First-principles data

Formula & Case & Method & Remark & Result \\
\hline
bare W(110) & reaction Ta(NtBu)(NMe2)3 → Ta(NtBu)(NMe2)2* + NMe2* (Ta(NtBu)(NMe2)3 = (tert-butylimido)tris(dimethylamido)tantalum) at a full inhibitor layer of butanethiol (bound by BuSH → C4H9S* + ½ H2; 6.1 per nm²), less one molecule per cell,, 1.48 nm² cell & r2SCAN+rVV10 & not checked against measurements; from a constrained structure, not a true saddle; the reference layer relaxed to a lower form & transition-state energy (relative to the separated reactants) 5.46 eV; activation barrier (from the adsorbed state) 6.20 eV; shift of the transition-state energy by the inhibitor (inhibited less uninhibited surface, each at its best site) 9.78 eV \\
amorphous HfO2 surface bearing 6.7 OH groups per nm² & reaction HfCl4 → HfCl3* + Cl* at a full inhibitor layer of isopropanol (bound by iPrOH + OH* → C3H7O* + H2O; 5.0 per nm²), A = 1.19 nm², P = 10 Pa & transition-state theory on optB88-vdW//r2SCAN+rVV10 & not checked against measurements; from a constrained structure, not a true saddle; includes a rearrangement of the surface; one patch of a glass that a learned potential made; other bonds change too; the product can fall back, so it assumes a further step that takes 1 s; with estimated vibrations & log10 of the net rate per site in s⁻¹, ignoring competing reactions (150 °C) -11.2; log10 of the net rate per site in s⁻¹, ignoring competing reactions (250 °C) -9.4; log10 of the net rate per site in s⁻¹, ignoring competing reactions (350 °C) -8.5 \\
clean Pt(111) & reaction Hf(NMe2)4 → C8H23HfN4* + H* (by C-H scission; Hf(NMe2)4 = tetrakis(dimethylamido)hafnium) at a full inhibitor layer of butanal (bound by butanal → C4H7O* + ½ H2; 5.4 per nm²), less one molecule per cell,, cell footprint 1.67 nm² & r2SCAN+rVV10 & the reference layer relaxed to a lower form & Bader charge of the reacting C atom at the transition state 0.58 e; Bader charge of the reacting H atom at the transition state -0.02 e \\
β-Si3N4(0001) with 6.0 OH and 6.0 NH per nm², carrying the product of Mo(cht)(CO)3 → Mo(cht)(CO)2* + CO & reaction Mo(cht)(CO)2* + H2 → MoH(CO)2(cht·H)*, cell footprint 1.50 nm² & optB88-vdW//r2SCAN+rVV10 & not checked against measurements; an approximate top, which may be no true saddle; the precursor's own reaction is doubtful; the slab has a lower form & activation barrier (from the adsorbed state) 1.32 eV; transition-state energy (relative to the separated reactants) 1.22 eV \\
bare Cu(111) & reaction [C6H6N]* + TiI4 → I* + [C6H6N]TiI3 at a full inhibitor layer of aniline (bound by aniline → C6H6N* + ½ H2; 5.4 per nm²), less one molecule per cell,, 1.48 nm² cell, gas at 10 Pa & transition-state theory on rev-vdW-DF2//r2SCAN+rVV10 & not checked against measurements; a lower path may exist; from a constrained structure, not a true saddle; with estimated vibrations & log10 of the rate constant of the reaction from the adsorbed state in s⁻¹ (400 °C) -6.0 \\
amorphous MoO3 with 4.1 OH per nm² (a model of molybdenum's native oxide), carrying the product of O-H* + Ru(tmm)(CO)3 → O-Ru(CO)3(tmm·H)* & reaction Ru(CO)3(tmm·H)* + H2 → RuH(CO)3* + tmm·H2, A = 1.46 nm², P = 10 Pa & transition-state theory on r2SCAN+rVV10 & not checked against measurements; one patch of a glass that a learned potential made & log10 of the net rate per site in s⁻¹, ignoring competing reactions (150 °C) -11.2; log10 of the net rate per site in s⁻¹, ignoring competing reactions (250 °C) -8.5; log10 of the net rate per site in s⁻¹, ignoring competing reactions (350 °C) -6.7; log10 of the net rate per site in s⁻¹, ignoring competing reactions (450 °C) -5.4 \\
Cu2O(100) with 5.6 bridging OH per nm² (a model of copper's native oxide), carrying the product of CoCp(CO)2 → C7H4CoO2* + H* (by C-H scission) & reaction Co(CO)2(C5H4)* + H2 → Co(CO)(C5H4)(H2)* + CO (with the co-reactant's H-H bond parted), cell footprint 1.43 nm² & r2SCAN+rVV10 & not checked against measurements; a higher saddle may lie on the way; a spin crossing wasn't calculated; an approximate top, which may be no true saddle; its electronic state is in doubt; the precursor's own reaction is doubtful & activation barrier (from the adsorbed state) 1.75 eV; transition-state energy (relative to the separated reactants) 1.65 eV \\
pristine TiN(100) & reaction GaMe3 → C3H8Ga* + H* (by C-H scission, on the surface's metal atoms; GaMe3 = trimethylgallium) at a full inhibitor layer of aniline (bound by aniline → C6H6N* + ½ H2; 4.5 per nm²), cell footprint 1.78 nm² & rev-vdW-DF2//r2SCAN+rVV10 & not checked against measurements; other bonds change too & reaction energy (from the separated reactants to the adsorbed products) 1.61 eV \\
amorphous SiO2 surface bearing 4.1 OH groups per nm² & reaction C6H6O3P* + H* → C6H6 + HO3P* at a full inhibitor layer of phenylphosphonic acid (bound by PhPO3H2 + OH* → PC6H6O3* + H2O; 3.4 per nm²), cell footprint 1.45 nm² & optB88-vdW//r2SCAN+rVV10 & r2SCAN+rVV10 missed its lab check on layers' densities and losses; one patch of a glass that a learned potential made; other bonds change too; the slab has a lower form & activation barrier 3.03 eV; largest barrier from a minimum on the path itself 3.08 eV; reaction energy (to the adsorbed products) 0.14 eV; reaction energy (to the separated products) 0.75 eV; desorption energy of the gaseous product 0.61 eV \\
clean Ru(0001) & reaction [C5H14NSi]* + HfCp2Me2 → Me* + [C5H14NSi]Hf(C5H5)2Me* (HfCp2Me2 = bis(cyclopentadienyl)dimethylhafnium) at a full inhibitor layer of (dimethylamino)trimethylsilane (bound by SiMe3(NMe2) → SiC5H14N* + ½ H2; 1.9 per nm²), less one molecule per cell,, cell footprint 1.57 nm² & rev-vdW-DF2//r2SCAN+rVV10 & not checked against measurements & reaction energy (from the separated reactants to the adsorbed products) -0.17 eV \\
pristine NiAl(110) & tricarbonyl(2,3-dimethylbutadiene)ruthenium adsorbed, cell footprint 0.92 nm² & r2SCAN+rVV10 & the adsorbed molecule has a nearly broken bond & shortest distance from the molecule's C to the surface's Ni 1.78 Å; shortest distance from the molecule's O to the surface's Al 2.02 Å; shortest distance from the molecule's C to the surface's Al 2.31 Å; elongation of the molecule's most stretched Ru-C bond on adsorption 23 %; net Bader charge of the adsorbed molecule -1.21 e \\
clean Co(0001) & tricarbonyl(trimethylenemethane)ruthenium adsorbed on a full inhibitor layer of butanal (bound by butanal → C4H7O* + ½ H2; 6.1 per nm²), less one molecule per cell,, A = 1.47 nm², P = 10 Pa & transition-state theory on r2SCAN+rVV10 & not checked against measurements; the reference layer relaxed to a lower form; with estimated vibrations & log10 of the equilibrium fractional coverage by the intact molecule, ignoring reactions (250 °C) -10.8 \\
wurtzite-phase ZnO(0001) hydroxylated to a coverage of 5.6 bridge-bonded OH per nm² & tetrakis(ethylmethylamido)hafnium adsorbed, cell footprint 1.08 nm² & transition-state theory on optB88-vdW//r2SCAN+rVV10 & not checked against measurements; includes a rearrangement of the surface; the polar slab has an unscreened field & Arrhenius activation energy of molecular desorption (250 °C) 3.12 eV; log10 of the rate constant of molecular desorption in s⁻¹ (150 °C) -12.3; log10 of the rate constant of molecular desorption in s⁻¹ (250 °C) -5.2; log10 of the rate constant of molecular desorption in s⁻¹ (350 °C) -0.4; log10 of the rate constant of molecular desorption in s⁻¹ (450 °C) 3.1 \\
amorphous RuO2 film on Ru(0001) bearing 3.8 OH/nm² (model of the native oxide on Ru) & reaction C4H9S* + H2 → BuSH + H* at a full inhibitor layer of butanethiol (bound by BuSH + OH* → C4H9S* + H2O; 3.8 per nm²), cell footprint 1.57 nm² & optB88-vdW//r2SCAN+rVV10 & r2SCAN+rVV10 missed its lab check on layers' densities and losses; its electronic state is in doubt; one patch of a glass that a learned potential made; other bonds change too & reaction energy (from the separated reactants to the separated products) 1.85 eV \\
clean Mo(110) & MoF6 adsorbed on a full inhibitor layer of ethanol (bound by EtOH → C2H5O* + ½ H2; 5.9 per nm²), cell footprint 1.54 nm² & r2SCAN+rVV10 & not checked against measurements; the adsorbed precursor is ionized, so this holds only at about one per cell & molecular adsorption energy (negative if bound) -2.45 eV \\
hydroxylated hexagonal La2O3(0001), with 10.0 OH per nm² & MoO2Cl2 adsorbed, 1.20 nm² cell & transition-state theory on optB88-vdW//r2SCAN+rVV10 & not checked against measurements; includes a surface proton's move; the slab has a lower form; the surface has many forms, and lower ones may exist & Arrhenius activation energy of molecular desorption (250 °C) 2.81 eV; log10 of the rate constant of molecular desorption in s⁻¹ (150 °C) -14.6; log10 of the rate constant of molecular desorption in s⁻¹ (250 °C) -8.2; log10 of the rate constant of molecular desorption in s⁻¹ (350 °C) -3.9; log10 of the rate constant of molecular desorption in s⁻¹ (450 °C) -0.7 \\